DFT results

With r²SCAN+D4+SOC, we obtain for Rb3K2CuAsP (No. 166) (R-3m chemical order, 100% hetero-pairs) (remark: doubtful: it includes the strain energy of another functional's geometry) an energy relative to the R3m ordering of 0.022 meV per atom. Calculations on VRuFeIn (F-43m) with HSE12s yield a polycrystalline longitudinal sound velocity of 6.122 km s⁻¹, a transverse sound velocity v_t of the polycrystalline aggregate of 3.401 km s⁻¹ and a θ_D^el of 468.8 K. Calculations on Ba2CoNi3P8 (P-4m2) with DFT (r2SCAN) yield a theoretical electronic band gap of 0.00 eV. With DFT (PBEsol), we obtain for C32H34N2O2S2 (No. 2) (remark: doubtful: it includes the strain energy of another functional's geometry) an E_f of -0.14 eV/atom. Calculations on La2Lu2SiGeO (No. 65) with BEEF-vdW (remark: doubtful: it includes the strain energy of another functional's geometry) yield an energy relative to the I4mm ordering of 0.503 meV per atom. With DFT (PBEsol), we obtain for Cu7Si2 (P-3m1) a density of states N(E) averaged over approximately E_F ± 0.2 eV of 0.239 states/eV per atom. Calculations on Nb16CuPt (No. 65) ((010) in-plane biaxial strain of +0.8%) with hybrid DFT (HSE06) yield a density of states N(E) averaged over approximately E_F ± 0.4 eV of 0.771 states/eV per atom, an energy relative to the unstrained structure of 1.439 meV per atom and a ⟨σ_∥⟩ (tension positive) of 1.667 GPa. Calculations on Zr8In4GaSn3 (No. 139) (lattice fixed to that of Zr8In4Al3Ga) with vdW-DF2 yield a density of states N(E) averaged over approximately E_F ± 0.4 eV of 0.583 states/eV per atom. With DFT (PBEsol), we obtain for GeSi13 (No. 8) (-0.8% [010] uniaxial strain) a volume of 20.2 Å3/atom. Calculations on Sc2Ag2Cu2MgIn (P-4m2) with DFT (r2SCAN) yield a volumetric mass density of 6.746 g/cm3, a mean nearest-neighbour distance of 2.821 Å and a Mg-site bond length averaged over the 8 nearest neighbours of 2.811 Å. With hybrid DFT (HSE06), we obtain for PbSnZnSe3 (No. 107) an E_f of -0.47 eV/atom. Calculations on LaLiF4 (No. 123) with DFT (r2SCAN) yield a theoretical electronic band gap of 7.47 eV.